Simulation summary

Q: What does CCSD(T)//ωB97X-D3(BJ) give for the gas-phase dissociative electron attachment e⁻ + InMe2(NC4H8) → InMe(NC4H8) + CH3⁻ (ligand: pyrrolidino) (remark: not checked against measurements)?
A: The thermochemical onset at 0 K is 2.70 eV.

Q: What does LAK on r2SCAN geometries give for a Zn atom (with a share of the trapped electrons; neighbours O at 1.98, 2.02 and 2.09 Å; nearest metal Ga at 2.37 Å; 3.27 Å from the defect) at interstitial H (charge -1; as a hydroxyl; nearest metals Ga at 2.4 Å, Ga at 2.4 Å, Ga at 2.6 Å, Ga at 2.9 Å and Ga at 3.0 Å) in amorphous ternary oxide containing gallium and zinc in a mole ratio of 2 to 1 (remark: such values missed their lab check; a learned potential made the glass; metals trap two of the electrons; includes a lasting rearrangement of the glass)?
A: The ⁶⁷Zn quadrupole coupling constant (C_Q) is -22.3 MHz and the quadrupolar asymmetry parameter η_Q is 0.59.

Q: What does DD-r2SCAN give for Cd-site Mo in CdTe (spin magnetic moments of 3 and 4 μB in charge states +1 and 0, respectively) (remark: such values missed their lab check)?
A: The reorganisation energy λ for q = +1, starting at the q = 0 equilibrium geometry is 0.32 eV, the electron–phonon coupling strength (Huang–Rhys factor) in charge state +1, from the geometry of charge state 0 is 37, the effective phonon frequency ħΩ for charge state +1 in the +1/0 configuration coordinate diagram is 8 meV, the reorganisation energy λ for q = 0, starting at the q = +1 equilibrium geometry is 0.30 eV, the electron–phonon coupling strength (Huang–Rhys factor) in charge state 0, from the geometry of charge state +1 is 35 and the effective phonon frequency ħΩ for charge state 0 in the +1/0 configuration coordinate diagram is 8 meV.

Task: estimate the rev-vdW-DF2//r2SCAN+rVV10 result for N2O adsorbed on bare GaN(10-10) (coverage 1.01 per nm², intact) (remark: not checked against measurements).
Answer: E_ad (negative values indicate attraction to the surface) -0.99 eV

Task: estimate the DLPNO-CCSD(T)/CBS//B3LYP-D4 plus ωB97M-V/SMD solvation result for the reaction H3PO4 + Sn(OH)3(OSnF(OH)2) ⟶ SnF(OH)2(OP(O)(OH)2) + Sn(OH)4 (aqueous) (solutes in molecular (undissociated) form, 1 M in pure water, implicit solvation only) (remark: checked against only a few measurements).
Answer: Gibbs free energy of reaction at 25 °C -3.0 kJ/mol

Task: estimate the LDA on rescaled PBEsol geometries result for the (320) face of Ir (Fm-3m) (non-reconstructed, misoriented from the (110) plane) (remark: not checked against measurements).
Answer: surface energy per unit area 3.63 J m-2

Q: What does hybrid DFT (HSE06) give for a pair made of Al-site Si and Al-site Zn in AlN (charge +1, spin 1/2, about C1 symmetry, nucleus: Si with 4 N at 1.74 to 1.79 Å, part of the defect, 3.76 Å from the atom with the most spin) (remark: the isotropic part lacks core polarization)?
A: The isotropic hyperfine constant a(²⁹Si) is 1.43 MHz and the axial component b of the ²⁹Si hyperfine tensor (A∥ = a + 2b) is -0.23 MHz.

Q: What does DFT (r2SCAN) give for Ar at the Σ3 (112)[1-10] symmetric tilt grain boundary of bcc Mo (solute swapped for a Mo atom 1.4 Å from the plane of the boundary, one per 0.73 nm² of boundary area) (remark: this method missed its lab check)?
A: The impurity segregation energy with respect to the substitutional position in bulk Mo (negative = attractive) is -0.75 eV.

Task: estimate the DD-PBE0 on HSE06 geometries result for substitutional Y in C (Fd-3m) (charge +2, spin 3/2, about C3v symmetry, nucleus: C with 3 C at 1.50 Å and 1 Y at 2.05 Å, 3.13 Å from the atom with the most spin) (remark: the ground state is unsure).
Answer: isotropic ¹³C hyperfine coupling constant 2.94 MHz, b(¹³C) (where A∥ = a + 2b) 4.34 MHz and Voronoi spin population of the atom 0.106 electrons

Task: estimate the PBEsol ΔSCF on r2SCAN geometries result for P on Ge's site next to a vacancy of O in α-quartz GeO2 (P3121) (charge -1, atom: O with 1 P at 1.48 Å, part of the defect) (remark: such values missed their lab check).
Answer: ΔE_B(O 1s) relative to the perfect crystal -1.33 eV

Task: estimate the r2SCAN+rVV10 result for the reaction Nb-O + H2 → Nb-H + H-O of one molecule with one Nb-O bond in amorphous Nb2O5 (at one 1.88 Å bond picked for a low transition state and for a low product, with the attacked Nb bonded to 5 O, and the leaving O to 2 Nb at an angle of 99° to the bond) (remark: barely checked against measurements; a learned potential made the glass; probably about 0.2 eV too low, to judge by coupled cluster on molecules; the search is unsure in glasses with a metal; reducing the cations instead may be far more favourable; the attacked bond doesn't fully break).
Answer: TS energy (relative to the isolated molecule and bare glass) 0.97 eV and barrier to reaction from the molecule's energetically most favourable state beside the bond 0.50 eV

Q: What does DFT (r2SCAN) give for Ni migration by the vacancy mechanism in CaF2 (Fm-3m) (path: the lowest for long-range travel, on Ca's site, paired with a vacancy of Ca, charge -2) (remark: a rival form or path lies close; the supercell may bias an open shell's anisotropy; not checked against measurements)?
A: The lowest principal component of the activation elastic dipole tensor, transition state minus the orientation average of the ground state (positive if the crystal expands) is -3.2 eV, the intermediate principal value of the saddle-point elastic dipole tensor relative to the orientation-averaged ground state (positive = expansive) is 7.3 eV and the max. principal value of the migration dipole tensor, transition state minus orientational average of the ground state (> 0 for expansion) is 13.8 eV.